Zr15SnNb4C8N12 [Cm] / GGA-PBEsol / density of states within about 0.4 eV of the Fermi energy 0.280 states/eV per atom
hexagonal Ta$_{2}$Ba$_{4}$O$_{9}$ [P6$_{3}$/m], Cd$_{\mathrm{Ta}}$, 1 in 4 / r2SCAN+D3(BJ) / substitutional energy 12.78 eV
Cu₂SSeTeZr [No. 2], neutral Se-on-Cu antisite defect (Se_Cu) (next to 1 Cu, 2 S, 2 Se and 2 Zr), 24-atom simulation cell, with respect to the elemental phases / LDA (remark: doubtful: it includes the strain energy of another functional's geometry) / formation energy 1.27 eV
eta-Cu$_{2}$Ti$_{4}$O, Zn$_{\mathrm{Cu}}$, 1 in 8 / GGA-PBEsol / density of states within about 0.4 eV of the Fermi energy 0.882 states/eV per atom / net spin magnetic moment per cell 0.000 μ_B / highest spin magnetic moment among all atomic sites 0.000 μ_B
ZrSc$_{2}$Mg$_{2}$, (001) surface slab, about 11 Å thick (on the ordered crystal's own axes), with Ag for the outermost Mg / HSE / E$_{vac}$ − E$_{F}$ 3.86 eV
tetragonal AlPtLaSi$_{2}$(100) slab [I4mm], 6.5 Å film / GGA-PBEsol / surface formation energy 1.22 J m⁻²
monoclinic Sn$_{2}$CuNi$_{8}$Sb [Cm] / r2SCAN+SOC / density of states within about 0.4 eV of the Fermi energy 0.763 states/eV per atom
BaZn2Al5 [Immm], (100) surface, 6.3 Å film / HSE (remark: doubtful: it includes the strain energy of another functional's geometry) / surface formation energy 0.70 J m⁻²
rhombohedral Au$_{4}$RhBa$_{8}$ [R$\bar{3}$m], V$_{\mathrm{Ba}}^{×}$ (3-fold site), 26-atom cell, from the pure elements / PET-OMAD-S (machine-learned potential) / formation energy 1.32 eV
tetragonal Co$_{4}$LaCaGe$_{4}$(101) slab [P4/mmm], 3.7 Å film / r²SCAN (remark: doubtful) / density of states within about 0.2 eV of the Fermi energy 0.493 states/eV per atom
tetragonal Al$_{3}$V$_{2}$(110) slab [P4/m], 8.5 Å film / GGA-PBEsol / density of states within about 0.2 eV of the Fermi energy 0.805 states/eV per atom
rhombohedral In$_{4}$Ag$_{2}$PdBa [R$\bar{3}$m] / r²SCAN (remark: doubtful) / density of states within about 0.2 eV of the Fermi energy 0.372 states/eV per atom